Computed values

Task: estimate the HSE06-D3(BJ)//r²SCAN+rVV10 result for the etch step (*Si)(*SiH)2SiH + Br(g) → (*Si)(*SiH)2Si• + HBr(g) (Br• taking H) on (110) surface of silicon with every outermost atom terminated by a single hydrogen atom (computational cell spanning 1.25 nm² in the surface plane) (remark: its k-points omit Γ, so the gap may be too wide).
Answer: calculated band gap of the thin slab before the reaction step, including surface states 2.51 eV, E_HOMO (slab, before reaction, vs. vacuum) -5.54 eV, slab LUMO energy vs. vacuum before the reaction step -3.03 eV, calculated HOMO–LUMO gap of the thin slab after the step (including surface states, any gaseous product removed) 1.57 eV, top of the slab's occupied states relative to vacuum at the end of the step, with any evolved gas removed -5.28 eV and position of the slab's lowest empty electronic level after the step and loss of any gaseous product (vacuum level set to zero) -3.71 eV

Task: estimate the HSE06-D3(BJ)//r²SCAN+rVV10 result for the etch step (*O)SiF3 + ClF3(g) → *OClF2 + SiF4(g) (ClF3 breaking the last Si-O back bond; once the site has reacted with 2 HF) on α-cristobalite SiO2(101) surface with a coverage of 4.9 F/nm² (computational cell spanning 1.63 nm² in the surface plane) (remark: other bonds change too).
Answer: calculated HOMO–LUMO gap of the thin slab after the step (including surface states, any gaseous product removed) 5.35 eV, top of the slab's occupied states relative to vacuum at the end of the step, with any evolved gas removed -10.02 eV and position of the slab's lowest empty electronic level after the step and loss of any gaseous product (vacuum level set to zero) -4.67 eV